## Mg3Rh3In in R-3m, no. 166
r²SCAN results
formation energy: -0.52 eV/atom

## Zr8N7 in C2/m
r²SCAN results
formation energy: -1.84 eV/atom

## SrCrO2 in P4/mmm, no. 123
r2SCAN+U results
formation energy: -2.53 eV/atom

## Cu5MgO8 in I-4m2
r2SCAN+U results
formation energy: -0.92 eV/atom

## CrHf2Ge2TaN8 in P2221
PBEsol results
formation energy: -0.88 eV/atom

## Os3Al2Ge2Si in P-4n2, no. 118
HSE06 results
formation energy: -0.45 eV/atom

## LiZnInN2 in I212121
HSE06 results
formation energy: -0.09 eV/atom

## Hf2C in R-3m
r²SCAN results
formation energy: -0.75 eV/atom

## Ba4Ni3H12 in Im-3m
PBEsol results
formation energy: -0.47 eV/atom

## Cu5MgGe2O8 in C2/m, no. 12
r²SCAN results
formation energy: -1.34 eV/atom

## FeCoBe in I4mm
r²SCAN results
formation energy: -0.10 eV/atom

## MoTc in P-3m1, no. 164
r2SCAN+rVV10 results
formation energy: 0.08 eV/atom

## cobalt sulfarsenide (CoAsS) in Pmn2_1, no. 31
r2SCAN+rVV10 results
formation energy: -0.52 eV/atom

## sulfur tetrafluoride (SF4) in Fdd2, no. 43
r2SCAN+rVV10 results
formation energy: -1.76 eV/atom

## Mn2Si13C11N4 in Cmc2_1, no. 36
r²SCAN results
formation energy: -0.48 eV/atom

## InMo3S3 in P6_3/m, no. 176
r²SCAN results
formation energy: -0.61 eV/atom

## CoAl3O6 in R3, no. 146
r2SCAN+U results
formation energy: -2.83 eV/atom

## Cu5ZnPt2O8 in Immm, no. 71
r2SCAN+U results
formation energy: -0.87 eV/atom

## Ta3N4 in I-4m2, no. 119
r2SCAN+rVV10 results
formation energy: -1.27 eV/atom

## Au3TiTa3O11 in R-3c, no. 167
r²SCAN results
formation energy: -2.27 eV/atom

## Sr4Si4C3 in P21
r²SCAN results
formation energy: -0.21 eV/atom

## tantalum diselenide (TaSe2) in P-6m2, no. 187
optB86b-vdW results
formation energy: -0.82 eV/atom

## ZrGe3 in Cmcm, no. 63
r²SCAN results
formation energy: -0.37 eV/atom

## In3GaN4 in Pmn2_1, no. 31
r2SCAN+rVV10 results
formation energy: -0.27 eV/atom

## Nb4C3N in Pm-3m, no. 221
r²SCAN results
formation energy: -0.76 eV/atom

## technetium carbide (TcC) in Pm-3m, no. 221
r²SCAN results
formation energy: 0.61 eV/atom

## Li2ScTiB6 in P3m1, no. 156
r²SCAN results
formation energy: -0.68 eV/atom

## ullmannite-type BiIrSe
r²SCAN results
formation energy: -0.32 eV/atom

## Th5Sn3O in P6_3/mcm, no. 193
r²SCAN results
formation energy: -1.13 eV/atom

## NiPtO2 in R-3m, no. 166
r²SCAN results
formation energy: -0.92 eV/atom

## ReRuP in Pnma, no. 62
r²SCAN results
formation energy: -0.34 eV/atom

## HgAu2O4 in I4_1/a, no. 88
r2SCAN+rVV10 results
formation energy: -0.34 eV/atom